PET-MAD-S 1.6 (machine-learned potential) run on Hg3InGa2C3 (space group P-62m) finished: softest optical mode frequency at q = 0 (negative if unstable) = 42.97 1/cm
PBEsol run on TaNbN2 (space group P3m1), +1% uniaxial deformation along [11-20] finished: cell length a = 2.953 Å, c-axis length = 16.58 Å, calculated density = 11.94 g/cm^3, average nearest-neighbor distance ⟨d_NN⟩ = 2.189 Å, min. Ta–1NN distance = 2.186 Å, longest Ta–neighbour distance in the first coordination sphere = 2.207 Å
PBEsol run on YTlOSe (space group Pmm2), (010)-plane biaxial strain: +1.6%, cell clamped out of plane finished: average electron effective mass = 0.46 mₑ
LAK run on W3AlC2 (space group P63/mmc), +3.38% shear strain between [11-20] and [0001] finished: density of states N(E) averaged over approximately E_F ± 0.4 eV = 0.624 states/eV per atom, E_strained − E_unstrained = 3.224 meV/atom, shear stress σ_s = 2.289 GPa
LDA run on cubic perovskite NaTaO3, (001)-plane biaxial strain: +3%, cell clamped out of plane (remark: without LO-TO splitting) finished: highest-frequency Γ mode without LO–TO splitting = 579 1/cm
MACE-MPA-0 (machine-learned potential) run on SrCaTi2O6 (space group I-42m), +3% shear strain between [100] and [001] finished: softest optical mode frequency at q = 0 (negative if unstable) = -52.05 1/cm
PET-OMat-S (machine-learned potential) run on TiNbCo4 (space group R-3m) finished: bulk modulus B_0 = 194 GPa
r2SCAN+D4 run on K3SI (space group R3) finished: hole effective mass m_h* harmonically averaged over directions = 1.718 mₑ, G_Hill = 5.46 GPa, Young's modulus (Voigt–Reuss–Hill average) = 14.25 GPa, second-order elastic constant C11 = 18.97 GPa, second-order elastic constant C12 = 8.32 GPa
PBE run on cubic BaCl2 (space group Fm-3m), -0.75% uniaxial strain along [001] (remark: doubtful) finished: hole effective mass m_h* harmonically averaged over directions = 1.237 mₑ
SevenNet-l3i5 (machine-learned potential) run on NbWCN (space group Pmm2) finished: total energy with respect to the Cm-ordered phase = 3.530 meV/atom
GFN1-xTB (tight binding) run on NbW3S8 (space group Pmm2), shear strain of +0.75% between the [100] and [001] directions finished: density of states N(E) averaged over approximately E_F ± 0.4 eV = 0.310 states/eV per atom, E_strained − E_unstrained = 0.201 meV/atom, shear stress σ_s = 0.495 GPa
PBE run on ScGaN2 (space group R-3m) finished: G_Hill = 91.45 GPa, Young's modulus (Voigt–Reuss–Hill average) = 238.3 GPa, second-order elastic constant C11 = 398.2 GPa, second-order elastic constant C12 = 126.1 GPa, second-order elastic constant C13 = 89.48 GPa
PBEsol run on Cu2CoSn (space group Fm-3m) finished: magnetization M = 0.20 μB/atom
PBEsol run on GaAl2N3 (space group P3m1), +3% uniaxial deformation along [0001] finished: total (electronic + ionic) dielectric constant = 9.3
MACE-MPA-0+D3(BJ) (machine-learned potential) run on matlockite-type BiOBr, -0.75% uniaxial deformation along [100] finished: softest optical mode frequency at q = 0 (negative if unstable) = 58.63 1/cm
r2SCAN run on KBi4O6I (space group P6/mmm) finished: softest optical mode frequency at q = 0 (negative if unstable) = -63.39 1/cm